Computed values

* MoBr4 adsorbed on Si-terminated Mo3Si(110) precovered with 7.4 Br per nm², supercell area of 1.35 nm²: optB88-vdW//rev-vdW-DF2 (remark: the same calculation in rev-vdW-DF2 missed its lab check on clean surfaces; it may split as it lands; it binds differently on the clean surface) ΔΔE_ads vs. clean surface (positive = weaker binding) 2.91 eV
* CH3 on acac-precovered Ru(10-15) (1.8 acac/nm²), 1.69 nm² cell, acac: acetylacetonate: optB88-vdW//rev-vdW-DF2 (remark: the same calculation in rev-vdW-DF2 missed its lab check on clean surfaces; the clean surface's cell may differ in width) ΔΔE_ads vs. clean surface (positive = weaker binding) 0.00 eV
* Ir(hfac)(CO)2 adsorbed on Ir(211) precovered with 5.5 CH3 per nm², 1.82 nm² cell, hfac: hexafluoroacetylacetonate: optB88-vdW//rev-vdW-DF2 (remark: the same calculation in rev-vdW-DF2 missed its lab check on clean surfaces; an adsorbed state may be short-lived) ΔΔE_ads vs. clean surface (positive = weaker binding) 1.42 eV